## hexagonal NbMo3S8 (niobium molybdenum sulfide) (space group P-6m2, No. 187)
LDA results
heat of formation: -1.12 eV per atom